optB88-vdW run on ScHCl (R-3m), neutral H vacancy, 24-atom cell finished: mean density of states in a window of roughly ±0.4 eV centred on EF = 0.146 states/eV per atom
r2SCAN+D3(BJ) run on 4H-NbSe2 (P-6m2), Zn_Nb (site 2 of 3), 1 out of 12 finished: a-axis length = 3.471 Å, cell length c = 25.32 Å, average distance from the dopant site to its 6 nearest neighbors = 2.679 Å, ΔV/V (per-atom volumes) = 0.852 %
GGA-PBEsol run on tetragonal ordered Ga0.8Al0.2Sb (I-4) finished: lowest q = 0 optical phonon frequency ν_opt (minus sign if imaginary) = 66.02 1/cm
r2SCAN+D3(BJ) run on tetragonal Hf3Te2 (I4/mmm), Rh_Hf (10-fold site), 1 out of 15 finished: substitutional energy = 0.56 eV
TASK run on MgFeAlO4 (Imma), neutral Al-on-Mg antisite, 28-atom cell finished: calculated width of the largest electronic gap close to EF = 2.740 eV, calculated gap between the highest occupied and lowest unoccupied levels = 0.000 eV
WC run on orthorhombic KCO2H (Cmcm), (100) slab, 11.7 Å thick film finished: ionization potential (IP) = 6.80 eV
r2SCAN+SOC run on orthorhombic Ru6Ti5Zn (Immm), neutral V_Ru (next to 6 Ru, 6 Ti and 2 Zn), 24-atom simulation cell finished: mean density of states in a window of roughly ±0.4 eV centred on EF = 0.477 states/eV per atom
MS-PBEl run on AlSi2Zr2, (100)-oriented film, ≈8-Å-thick layer with the outermost Al substituted by In, indices in the ordered crystal's lattice basis finished: vacuum work function = 4.09 eV
vdW-DF3-opt2 run on orthorhombic Ga2PtZr (Pnma), (001) slab, 19.7 Å thick film finished: vacuum work function = 4.16 eV
PET-MAD-S 1.6+D3(BJ) (machine-learned potential) run on CdGeP2 chalcopyrite, Cu_Ge, 1 out of 10 finished: substitutional energy = 1.62 eV
GGA-PBEsol run on tetragonal AlBaMgPt2 (I-4m2), (100) slab, 8.6 Å thick film (remark: doubtful) finished: mean density of states in a window of roughly ±0.2 eV centred on EF = 0.476 states/eV per atom
r2SCAN+D3(BJ)-ATM run on rhombohedral ordered GaP0.25Sb0.75 (R3m), In_Ga (site 1 of 4), 1 out of 16 finished: mean density of states in a window of roughly ±0.4 eV centred on EF = 0.045 states/eV per atom
HSE run on tetragonal Sn9SrY2 (P4/mmm) finished: mean density of states in a window of roughly ±0.4 eV centred on EF = 0.412 states/eV per atom
MACE-MPA-0 (machine-learned potential) run on monoclinic AsAuCuK4P (Cm) finished: bulk elastic modulus = 21 GPa
r2SCAN+rVV10 run on tetragonal S4Sc2Sn (P4/mmm), N_S (next to 4 Sc and 2 Sn), 6.25% N-doped finished: mean density of states in a window of roughly ±0.4 eV centred on EF = 0.265 states/eV per atom
MACE-MPA-0+D3(BJ) (machine-learned potential) run on monoclinic Be2HgSe3TeZn (Cm) finished: atomic volume = 22.5 Å³/atom
vdW-DF2 run on SrAu2ZnSn (I-4m2) finished: mean density of states in a window of roughly ±0.4 eV centred on EF = 0.458 states/eV per atom
GGA-PBEsol run on orthorhombic O3SnSr (Pnma), (001) slab, 8.6 Å thick film finished: conduction band minimum below the vacuum level = 4.64 eV
EAM (force field) run on TiTaFeCo (F-43m) finished: atomic volume = 13.9 Å³/atom
rev-vdW-DF2 run on monoclinic Mg3O6W (P2_1/c), (010) slab, 10.6 Å thick film finished: ionization potential (IP) = 5.98 eV
MACE-MPA-0 (machine-learned potential) run on K2MgC2O6 (R-3m), neutral C vacancy, 44-atom cell, from the pure elements finished: E_f = 9.79 eV
HSE run on rhombohedral Ag2CoCu (R3m), (11-20) slab, 5.4 Å thick film finished: net spin moment = 0.53 μB/atom
HSE run on monoclinic As2Ga2In5P5 (Cm), Zn_Ga (next to 4 P), 1 out of 6 (remark: doubtful: it includes the strain energy of another functional's geometry) finished: substitutional energy = 1.09 eV
GGA-PBEsol run on orthorhombic AlCo3Mn2 (Cmmm), (010) slab, 5.9 Å thick film finished: vacuum work function = 4.98 eV